First-principles data

Within MS-B86bl, CdPdAu6 intermetallic in #139 (at a pressure of 6 GPa) is found to have a volume of 16.5 Å³ per atom.